Relaxed structures from a DFT study of Ru(EtCp)2 adsorbed on TiN(111), with a full layer of O in the places of the next N, and H on one O in three

They can include metastable forms and reference structures, such as a clean host or a free molecule. Learned potentials proposed many of the starting structures, and made any amorphous part.

A slab (C14H25N63O42RuTi84), relaxed in r2SCAN+rVV10 with the first 84 atoms held:
229
Lattice="13.6884 0 0 -6.8442 11.8545 0 0 0 34" pbc="T T F"
O 4.563 0 5
O 1.629 0.565 5
O 12.385 1.129 5
O 9.452 1.694 5
O 6.518 2.258 5
O 3.585 2.822 5
O 0.652 3.387 5
O -2.281 3.951 5
O 8.474 4.516 5
O 5.541 5.08 5
O 2.607 5.645 5
O -0.326 6.21 5
O -3.259 6.774 5
O 7.496 7.338 5
O 4.563 7.903 5
O 1.63 8.467 5
O -1.304 9.032 5
O -4.237 9.597 5
O 6.518 10.161 5
O 3.585 10.726 5
O 0.652 11.29 5
Ti 9.126 0 5.95
Ti 6.192 0.565 5.95
Ti 3.259 1.129 5.95
Ti 0.326 1.694 5.95
Ti 11.081 2.258 5.95
Ti 8.148 2.822 5.95
Ti 5.215 3.387 5.95
Ti 2.281 3.951 5.95
Ti -0.652 4.516 5.95
Ti 10.103 5.08 5.95
Ti 7.17 5.645 5.95
Ti 4.237 6.21 5.95
Ti 1.304 6.774 5.95
Ti -1.63 7.338 5.95
Ti -4.563 7.903 5.95
Ti 6.192 8.467 5.95
Ti 3.259 9.032 5.95
Ti 0.326 9.597 5.95
Ti -2.607 10.161 5.95
Ti -5.541 10.726 5.95
Ti 5.215 11.29 5.95
N 0 0 7.17
N 10.755 0.565 7.17
N 7.822 1.129 7.17
N 4.889 1.694 7.17
N 1.956 2.258 7.17
N -0.978 2.822 7.17
N 9.777 3.387 7.17
N 6.844 3.951 7.17
N 3.911 4.516 7.17
N 0.978 5.08 7.17
N -1.956 5.645 7.17
N 8.8 6.21 7.17
N 5.867 6.774 7.17
N 2.933 7.338 7.17
N 0 7.903 7.17
N -2.933 8.467 7.17
N 7.822 9.032 7.17
N 4.889 9.597 7.17
N 1.956 10.161 7.17
N -0.978 10.726 7.17
N -3.911 11.29 7.17
Ti 4.563 0 8.389
Ti 1.629 0.565 8.389
Ti 12.385 1.129 8.389
Ti 9.452 1.694 8.389
Ti 6.518 2.258 8.389
Ti 3.585 2.822 8.389
Ti 0.652 3.387 8.389
Ti -2.281 3.951 8.389
Ti 8.474 4.516 8.389
Ti 5.541 5.08 8.389
Ti 2.607 5.645 8.389
Ti -0.326 6.21 8.389
Ti -3.259 6.774 8.389
Ti 7.496 7.338 8.389
Ti 4.563 7.903 8.389
Ti 1.63 8.467 8.389
Ti -1.304 9.032 8.389
Ti -4.237 9.597 8.389
Ti 6.518 10.161 8.389
Ti 3.585 10.726 8.389
Ti 0.652 11.29 8.389
N 9.125 0.001 9.612
N 6.199 0.564 9.613
N 3.261 1.124 9.613
N 0.325 1.695 9.613
N 11.089 2.259 9.612
N 8.15 2.818 9.611
N 5.213 3.388 9.612
N 2.288 3.951 9.613
N -0.649 4.512 9.612
N 10.102 5.082 9.613
N 7.178 5.645 9.612
N 4.239 6.205 9.612
N 1.302 6.775 9.613
N -1.623 7.339 9.613
N -4.56 7.9 9.612
N 6.192 8.469 9.612
N 3.266 9.032 9.613
N 0.327 9.592 9.612
N -2.608 10.163 9.614
N -5.533 10.726 9.613
N 5.217 11.286 9.612
Ti 10.759 0.563 10.833
Ti 4.895 1.688 10.834
Ti 1.961 2.256 10.836
Ti 9.783 3.383 10.834
Ti 6.85 3.951 10.831
Ti 0.983 5.077 10.835
Ti -1.951 5.643 10.835
Ti 8.807 6.21 10.85
Ti 5.872 6.77 10.833
Ti 2.937 7.337 10.834
Ti -2.927 8.464 10.835
Ti 7.826 9.031 10.835
Ti 4.896 9.595 10.85
Ti 1.962 10.156 10.833
Ti -0.973 10.725 10.837
Ti -6.838 11.85 10.834
Ti 7.827 1.128 10.851
Ti -0.972 2.822 10.851
Ti 3.916 4.515 10.851
Ti 0.005 7.902 10.851
Ti -3.907 11.289 10.852
N 1.643 0.554 12.07
N 12.392 1.138 12.066
N 9.444 1.689 12.063
N 6.532 2.246 12.065
N 3.59 2.832 12.066
N 0.644 3.381 12.069
N -2.268 3.942 12.067
N 8.481 4.523 12.066
N 5.532 5.077 12.062
N 2.621 5.634 12.068
N -0.32 6.219 12.069
N -3.267 6.768 12.069
N 7.51 7.329 12.066
N 4.569 7.913 12.068
N 1.622 8.461 12.066
N -1.291 9.021 12.068
N -4.23 9.607 12.069
N 6.51 10.155 12.067
N 3.597 10.715 12.065
N 0.656 11.299 12.066
N -2.287 11.85 12.071
Ti 11.008 2.232 13.247
Ti 5.276 3.337 13.233
Ti 10.168 5.027 13.25
Ti 7.098 5.618 13.243
Ti 1.37 6.72 13.247
Ti 6.258 8.414 13.249
Ti 0.345 9.671 13.248
Ti -2.541 10.108 13.249
Ti 5.234 11.365 13.246
Ti 2.333 11.809 13.239
Ti 6.127 0.537 13.265
Ti 3.282 1.207 13.252
Ti 0.391 1.64 13.251
Ti 8.169 2.887 13.251
Ti 2.207 3.923 13.255
Ti -0.633 4.593 13.253
Ti 4.257 6.286 13.252
Ti -1.706 7.31 13.253
Ti -4.544 7.98 13.253
Ti 3.183 9.005 13.252
Ti -5.616 10.697 13.252
O 10.764 0.561 14.26
O 4.899 1.695 14.269
O 1.964 2.254 14.27
O 9.785 3.382 14.272
O 6.853 3.954 14.257
O 0.985 5.079 14.269
O -1.949 5.64 14.271
O 5.877 6.769 14.269
O 2.941 7.336 14.267
O -2.926 8.465 14.271
O 7.828 9.028 14.271
O 1.964 10.159 14.263
O -0.968 10.719 14.273
O -6.84 11.852 14.271
O 7.829 1.123 14.393
O -0.974 2.82 14.378
O 3.921 4.51 14.383
O 8.802 6.204 14.376
O 0.007 7.898 14.384
O 4.891 9.594 14.383
O -3.905 11.286 14.384
H -1.002 2.804 15.342
H 3.933 4.491 15.346
H 8.76 6.203 15.339
H 0.01 7.878 15.346
H 4.88 9.588 15.346
H -3.911 11.275 15.346
H 7.821 1.115 15.375
H 6.457 2.688 15.964
H 9.743 0.181 16.143
H 11.87 1.219 16.619
H 8.834 3.985 16.555
H 0.796 10.41 16.578
H 7.032 5.712 16.69
H 10.703 2.531 16.798
C 6.504 2.536 17.029
C 2.463 11.803 17.103
C 11.493 1.977 17.311
H 8.559 6.412 17.29
C 1.362 10.921 17.342
H 4.855 1.077 17.4
C 8.41 4.245 17.529
C 7.794 5.647 17.472
H -1.382 2.669 17.55
C 5.634 1.709 17.798
C 7.4 3.213 17.917
Ru 7.692 1.047 18.132
H 9.234 4.234 18.249
C 9.788 0.431 18.36
H 7.315 5.906 18.419
C 10.971 1.324 18.586
C 1.164 10.843 18.753
H 11.774 0.732 19.042
C 5.98 1.872 19.174
C 7.065 2.802 19.246
H 10.705 2.089 19.321
H 0.41 10.26 19.259
C 2.134 11.687 19.379
H 5.511 1.379 20.012
H 7.557 3.134 20.148
H 2.244 11.847 20.441

A slab (C14H25N63O42RuTi84), relaxed in r2SCAN+rVV10 with the first 84 atoms held:
229
Lattice="13.6884 0 0 -6.8442 11.8545 0 0 0 34" pbc="T T F"
O 4.563 0 5
O 1.629 0.565 5
O 12.385 1.129 5
O 9.452 1.694 5
O 6.518 2.258 5
O 3.585 2.822 5
O 0.652 3.387 5
O -2.281 3.951 5
O 8.474 4.516 5
O 5.541 5.08 5
O 2.607 5.645 5
O -0.326 6.21 5
O -3.259 6.774 5
O 7.496 7.338 5
O 4.563 7.903 5
O 1.63 8.467 5
O -1.304 9.032 5
O -4.237 9.597 5
O 6.518 10.161 5
O 3.585 10.726 5
O 0.652 11.29 5
Ti 9.126 0 5.95
Ti 6.192 0.565 5.95
Ti 3.259 1.129 5.95
Ti 0.326 1.694 5.95
Ti 11.081 2.258 5.95
Ti 8.148 2.822 5.95
Ti 5.215 3.387 5.95
Ti 2.281 3.951 5.95
Ti -0.652 4.516 5.95
Ti 10.103 5.08 5.95
Ti 7.17 5.645 5.95
Ti 4.237 6.21 5.95
Ti 1.304 6.774 5.95
Ti -1.63 7.338 5.95
Ti -4.563 7.903 5.95
Ti 6.192 8.467 5.95
Ti 3.259 9.032 5.95
Ti 0.326 9.597 5.95
Ti -2.607 10.161 5.95
Ti -5.541 10.726 5.95
Ti 5.215 11.29 5.95
N 0 0 7.17
N 10.755 0.565 7.17
N 7.822 1.129 7.17
N 4.889 1.694 7.17
N 1.956 2.258 7.17
N -0.978 2.822 7.17
N 9.777 3.387 7.17
N 6.844 3.951 7.17
N 3.911 4.516 7.17
N 0.978 5.08 7.17
N -1.956 5.645 7.17
N 8.8 6.21 7.17
N 5.867 6.774 7.17
N 2.933 7.338 7.17
N 0 7.903 7.17
N -2.933 8.467 7.17
N 7.822 9.032 7.17
N 4.889 9.597 7.17
N 1.956 10.161 7.17
N -0.978 10.726 7.17
N -3.911 11.29 7.17
Ti 4.563 0 8.389
Ti 1.629 0.565 8.389
Ti 12.385 1.129 8.389
Ti 9.452 1.694 8.389
Ti 6.518 2.258 8.389
Ti 3.585 2.822 8.389
Ti 0.652 3.387 8.389
Ti -2.281 3.951 8.389
Ti 8.474 4.516 8.389
Ti 5.541 5.08 8.389
Ti 2.607 5.645 8.389
Ti -0.326 6.21 8.389
Ti -3.259 6.774 8.389
Ti 7.496 7.338 8.389
Ti 4.563 7.903 8.389
Ti 1.63 8.467 8.389
Ti -1.304 9.032 8.389
Ti -4.237 9.597 8.389
Ti 6.518 10.161 8.389
Ti 3.585 10.726 8.389
Ti 0.652 11.29 8.389
N 9.124 0.002 9.613
N 6.2 0.565 9.613
N 3.262 1.125 9.612
N 0.325 1.695 9.612
N 11.088 2.258 9.613
N 8.15 2.818 9.613
N 5.213 3.388 9.614
N 2.29 3.952 9.613
N -0.649 4.512 9.611
N 10.102 5.081 9.612
N 7.176 5.644 9.613
N 4.239 6.205 9.613
N 1.303 6.775 9.613
N -1.622 7.339 9.612
N -4.561 7.898 9.611
N 6.191 8.469 9.613
N 3.266 9.032 9.613
N 0.328 9.593 9.613
N -2.608 10.163 9.612
N -5.533 10.725 9.612
N 5.216 11.285 9.612
Ti 10.759 0.564 10.834
Ti 4.894 1.689 10.837
Ti 1.962 2.257 10.833
Ti -0.973 2.821 10.849
Ti 9.783 3.383 10.835
Ti 6.848 3.949 10.836
Ti 0.984 5.076 10.834
Ti -1.951 5.643 10.833
Ti 8.804 6.207 10.85
Ti 5.873 6.77 10.836
Ti 2.937 7.338 10.836
Ti 0.007 7.901 10.849
Ti -2.927 8.464 10.832
Ti 7.825 9.031 10.833
Ti 1.962 10.157 10.836
Ti -0.974 10.725 10.835
Ti -6.838 11.85 10.832
Ti 7.826 1.128 10.853
Ti 3.917 4.517 10.851
Ti 4.892 9.595 10.851
Ti -3.905 11.289 10.851
N 1.643 0.553 12.064
N 12.389 1.139 12.064
N 9.444 1.687 12.069
N 6.531 2.247 12.07
N 3.591 2.829 12.07
N 0.645 3.383 12.063
N -2.268 3.94 12.068
N 8.479 4.526 12.069
N 5.532 5.074 12.07
N 2.621 5.634 12.069
N -0.32 6.22 12.067
N -3.266 6.766 12.063
N 7.507 7.327 12.066
N 4.569 7.913 12.07
N 1.621 8.462 12.069
N -1.291 9.022 12.067
N -4.232 9.606 12.063
N 6.513 10.154 12.066
N 3.597 10.714 12.067
N 0.657 11.3 12.07
N -2.289 11.849 12.068
Ti 0.389 1.645 13.233
Ti -0.632 4.592 13.249
Ti 10.169 5.027 13.247
Ti 1.368 6.72 13.248
Ti -4.545 7.974 13.235
Ti 6.258 8.415 13.249
Ti -2.553 10.117 13.246
Ti 5.232 11.363 13.241
Ti 2.348 11.8 13.249
Ti 6.116 0.536 13.256
Ti 3.276 1.192 13.258
Ti 11.006 2.229 13.255
Ti 8.166 2.899 13.252
Ti 5.278 3.331 13.251
Ti 2.206 3.921 13.253
Ti 7.095 5.616 13.255
Ti 4.256 6.286 13.252
Ti -1.706 7.311 13.251
Ti 3.184 9.003 13.256
Ti 0.344 9.672 13.251
Ti -5.605 10.698 13.257
O 0.006 0 14.256
O 10.766 0.56 14.27
O 4.893 1.691 14.275
O 1.959 2.253 14.263
O 9.786 3.384 14.27
O 6.85 3.947 14.271
O 0.985 5.076 14.267
O -1.948 5.643 14.266
O 5.875 6.772 14.271
O 2.939 7.334 14.27
O -2.925 8.462 14.253
O 7.831 9.026 14.27
O 1.962 10.158 14.271
O -0.972 10.719 14.271
O 7.827 1.125 14.384
O -0.968 2.817 14.383
O 3.914 4.512 14.385
O 8.808 6.209 14.383
O 0.001 7.898 14.384
O 4.896 9.596 14.38
O -3.909 11.282 14.397
H 7.827 1.122 15.346
H -0.944 2.823 15.345
H 3.906 4.518 15.348
H 8.822 6.21 15.346
H -0.008 7.886 15.346
H 4.912 9.625 15.343
H -3.924 11.265 15.38
H 0.965 0.59 16.114
H -4.438 8.92 16.163
H -1.984 10.054 16.322
H 3.374 1.715 16.561
H 5.511 11.712 16.55
H 6.484 10.274 16.848
C 1.429 0.732 17.078
C -3.917 9.186 17.07
C -2.623 9.792 17.153
C 2.706 1.331 17.318
C 5.761 10.96 17.301
H 4.848 10.411 17.547
H 8.609 6.343 17.951
H 7.252 8.461 18.006
Ru -4.11 11.124 18.068
C 0.856 0.357 18.335
C -4.415 8.986 18.396
C -2.317 9.974 18.535
C 6.351 11.598 18.555
C 2.928 1.335 18.728
C 8.016 8.269 18.764
H 12.508 0.515 18.923
C 8.242 6.761 18.892
H -1.414 10.411 18.933
H 3.8 1.72 19.235
H 7.317 6.244 19.152
C -3.417 9.476 19.299
C 1.79 0.737 19.353
H 6.427 10.856 19.355
H 8.986 6.541 19.659
H 7.631 8.664 19.709
H 1.653 0.591 20.415
H -3.49 9.469 20.377
